DFT results

At the PET-OMAD-S (machine-learned potential) level, a (001)-oriented Pd4Se surface (space group P-421c, tetragonal) (film thickness 11.3 Å) shows a specific surface energy of 1.29 J/m^2. At the PBEsol level, a (001)-oriented iron surface (space group Fm-3m, cubic) (film thickness 5.1 Å) (remark: doubtful) shows a specific surface energy of 3.91 J/m^2. When Fe (Im-3m) is measured, the mean surface energy is 2 J/m². At the EAM (force field) level, the (110) surface of B2 NiAl (space group Pm-3m) (18.2 Å film) shows a specific surface energy of 1.89 J/m^2. According to PET-OMAD-S (machine-learned potential), a (100)-oriented HfSnS4 surface (space group P21, monoclinic) (film thickness 18.6 Å) has a specific surface energy of 0.50 J/m^2. According to PET-OMAD-S (machine-learned potential), the (0001) surface of AlP (space group R-3m) (6.6 Å film) has a specific surface energy of 0.86 J/m^2. According to PET-MAD-S 1.6 (machine-learned potential), a (001)-oriented fcc titanium surface (film thickness 16.2 Å) has a specific surface energy of 1.73 J/m^2. In the lab, Ti (phase not stated) shows a mean surface energy of 1.69 J/m² (at melting point). At the PBE level, a (111)-oriented palladium surface (space group Fm-3m, cubic) (film thickness 9.1 Å) shows a specific surface energy of 1.30 J/m^2. Experimentally, Pd (fcc, Fm-3m) has a mean surface energy of 2.1 J/m². At the EAM (force field) level, a (110)-oriented fcc copper surface (film thickness 5.0 Å) shows a specific surface energy of 1.39 J/m^2. When Cu (Fm-3m) is measured, the mean surface energy is 1.725 J/m² (crystal-vapor). According to PBEsol, a (11-20)-oriented Al2PAs surface (space group R3m, rhombohedral) (film thickness 3.9 Å) has a specific surface energy of 0.72 J/m^2. According to WC, a (10-10)-oriented NiAs-type nickel(II) telluride surface (film thickness 6.9 Å) has a specific surface energy of 0.73 J/m^2. According to MACE-MPA-0 (machine-learned potential), a (11-20)-oriented ZrRuN2 surface (space group R-3m, rhombohedral) (film thickness 8.2 Å) has a specific surface energy of 1.46 J/m^2. At the LDA level, the (010) surface of ScGaN2 (space group Pmmn) (4.5 Å film) (remark: doubtful: it includes the strain energy of another functional's geometry) shows a specific surface energy of 1.20 J/m^2. At the PBEsol level, a (11-20)-oriented B2AsSb surface (space group R3m, rhombohedral) (film thickness 8.9 Å) shows a specific surface energy of 1.37 J/m^2. At the r²SCAN level, a (100)-oriented alpha-LiSiNO surface (film thickness 5.2 Å) shows a specific surface energy of 1.54 J/m^2. At the r²SCAN level, the (11-20) surface of BeCdZnSe3 (space group P3m1) (7.9 Å film) shows a specific surface energy of 0.28 J/m^2. At the PET-OMat-S (machine-learned potential) level, a (001)-oriented PtNi2 surface (space group Immm, orthorhombic) (film thickness 7.7 Å) shows a specific surface energy of 2.05 J/m^2. At the PET-MAD-S 1.6 (machine-learned potential) level, a (0001)-oriented beta-molybdenum disilicide surface (space group P6222, hexagonal) (film thickness 11.0 Å) shows a specific surface energy of 1.88 J/m^2. At the PBE level, the (001) surface of MnWO4 (space group P2/c) (5.0 Å film) (remark: doubtful: it includes the strain energy of another functional's geometry) shows a specific surface energy of 0.70 J/m^2. According to PBE, a (10-11)-oriented Fe3Ni2 surface (space group R-3m, rhombohedral) (film thickness 9.9 Å) (remark: doubtful: it includes the strain energy of another functional's geometry) has a specific surface energy of 2.26 J/m^2. According to MACE-MPA-0+D3(BJ) (machine-learned potential), the (0001) surface of InGaO3 (space group R-3) (4.7 Å film) has a specific surface energy of 1.58 J/m^2. At the WC level, a (100)-oriented Ga3AsSb2 surface (space group Imm2, orthorhombic) (film thickness 6.3 Å) (remark: doubtful: it includes the strain energy of another functional's geometry) shows a specific surface energy of 0.62 J/m^2. At the PET-OMAD-S (machine-learned potential) level, a (11-20)-oriented Ga2Al3As4Sb surface (space group R3m, rhombohedral) (film thickness 8.2 Å) shows a specific surface energy of 0.64 J/m^2. At the vdW-DF-C09 level, a (001)-oriented LiBeAs surface (space group P4/nmm, tetragonal) (film thickness 18.2 Å) shows a specific surface energy of 0.55 J/m^2. At the LDA level, the (110) surface of rock-salt TaC (space group Fm-3m) (7.9 Å film) (remark: doubtful: it includes the strain energy of another functional's geometry) shows a specific surface energy of 3.98 J/m^2. In experiments on TaC (phase not stated), the mean surface energy is 1.29 J/m² (1373 K). At the PET-OMat-S (machine-learned potential) level, a (11-20)-oriented NiCuAl3 surface (space group P3m1, trigonal) (film thickness 6.1 Å) shows a specific surface energy of 1.39 J/m^2. At the LDA (VWN) level, the (001) surface of Ru2Al3 (space group I4/mmm) (7.2 Å film) (remark: doubtful: it includes the strain energy of another functional's geometry) shows a specific surface energy of 1.57 J/m^2. According to r²SCAN, a (10-10)-oriented In3Al3SbP2As3 surface (space group P31m, trigonal) (film thickness 12.4 Å) has a specific surface energy of 0.61 J/m^2. According to PBE, the (11-20) surface of In2GaAs3 (space group P3m1) (4.3 Å film) has a specific surface energy of 0.36 J/m^2. At the r²SCAN level, a (100)-oriented In2BAs3 surface (space group Imm2, orthorhombic) (film thickness 7.8 Å) shows a specific surface energy of 0.42 J/m^2. According to PBEsol, a (100)-oriented PdPtGeSi surface (space group Pmn21, orthorhombic) (film thickness 5.4 Å) has a specific surface energy of 1.51 J/m^2. At the SevenNet-0 (machine-learned potential) level, a (11-20)-oriented GaAlSb2 surface (space group R3m, rhombohedral) (film thickness 6.5 Å) shows a specific surface energy of 0.40 J/m^2. According to PBE, a (110)-oriented IrSn4 surface (space group Ccce, orthorhombic) (film thickness 8.5 Å) has a specific surface energy of 0.70 J/m^2.